First-principles data

Crystal	Case	Method	Remark	Result
*CH<sub>3</sub>CH(CH<sub>2</sub>)CH<sub>3</sub> → *CH<sub>3</sub>CH(CH<sub>2</sub>)CH<sub>2</sub> + *H on the Al/Ir-terminated IrAl(110) facet	-	rev-vdW-DF2	not checked against measurements	reaction energy with each species adsorbed separately -0.27 eV
two-atom system of uncharged Cr and Rh in free space	lowest electronic state found, relative to the separated-atom limit	scalar-relativistic LDA	not checked against measurements	potential energy of interaction with the atoms 2 Å apart -3.879 eV
exchange reaction NbBr<sub>5</sub>(g) + AlH(CH<sub>3</sub>)<sub>2</sub>(g) → NbHBr<sub>4</sub>(g) + Al(CH<sub>3</sub>)<sub>2</sub>Br(g)	-	ωB97X-D3(BJ)	-	ΔS<sub>rxn</sub> at 298 K and 1 bar 12.4 J/(mol K); zero-point energy correction to the reaction enthalpy 5.8 kJ mol⁻¹
decomposition of adsorbed SiH<sub>3</sub>OC(CH<sub>3</sub>)(CHC(CH<sub>3</sub>)(O)) to adsorbed acetylacetonate and adsorbed SiH<sub>3</sub> on the silicon-terminated (111) surface of CoSi<sub>2</sub>	acac: acetylacetonate	optB88-vdW//rev-vdW-DF2	the same calculation in rev-vdW-DF2 missed its lab check; a lower, chelated state may have been missed	E<sub>a</sub> from the adsorbed reactant 0.72 eV
In-Ga-Zn oxide (amorphous, 1:2:1 metal atomic ratio)	Ga atom (bonded to 5 O; to 4 O without the defect; 3.86 Å from the defect) at an O vacancy holding one H (charge +1; as H on metal; the missing O was bonded to 3 Ga; nearest metals Ga at 1.7 Å, Ga at 2.7 Å, Zn at 3.2 Å, Ga at 3.3 Å and Zn at 3.5 Å)	r2SCAN	not checked against measurements; a learned potential made the glass; without the cell's charged background, about 0.2 eV higher per unit of positive charge; with the core hole its sign may differ	initial-state ΔBE(Ga 1s) vs. the Ga mean in the defect-free film -0.49 eV; initial-state chemical shift of the Ga 1s XPS binding energy from the same atom's defect-free value -0.21 eV
TiN(001)/a-Al<sub>2</sub>O<sub>3</sub>/TiN(001) MIM structure with 5.2 added oxygen atoms per nm²	Al atom (bonded to 4 O at 1.76 to 1.87 Å; bonded to the added O; 3.2 Å into the amorphous Al2O3 from the electrode's outer plane) at interstitial O (2.1 Å into the amorphous Al2O3 from the electrode's outer plane) in a stack	LAK ΔSCF on r2SCAN geometries	atoms' shifts narrowly missed their lab check; one small model of the interface; the stack has a lower, rebuilt form; includes a wider rearrangement of the stack; atoms move off their sites; the oxide's binding energies are probably too high	Al 2p BE (vs. E<sub>F</sub>, calibrated to one measured line) 74.70 eV
Si-Si bond oxidation by peracetic acid in water (Si cluster model Si(SiH<sub>3</sub>)<sub>2</sub>F-SiH<sub>3</sub>)	3 extra explicit H2O, [etchant] = 1 M, multistep oxidation pathway	ωB97M-V/SMD//B3LYP-D4	this method missed its lab check	gas-phase electronic component of the free-energy barrier at 25 °C 79.5 kJ mol⁻¹; implicit-solvent correction to the activation free energy at 25 °C -54.9 kJ mol⁻¹; zero-point vibrational energy (ZPVE) contribution to the Gibbs energy of activation at 25 °C -0.5 kJ mol⁻¹; thermal enthalpy contribution to the Gibbs free energy of activation at 25 °C -0.7 kJ mol⁻¹; entropy term (-TΔS) of the free energy barrier at 25 °C 55.7 kJ mol⁻¹
two-atom system of uncharged N and In in free space	lowest electronic state found, relative to the separated-atom limit	scalar-relativistic CCSD(T)	not checked against measurements	potential energy of interaction with the atoms 0.45 Å apart 966.7 eV; potential energy of interaction with the atoms 0.5 Å apart 715.9 eV; potential energy of interaction with the atoms 0.6 Å apart 396.9 eV; potential energy of interaction with the atoms 0.7 Å apart 228.4 eV; potential energy of interaction with the atoms 0.8 Å apart 136.9 eV; potential energy of interaction with the atoms 0.9 Å apart 84.42 eV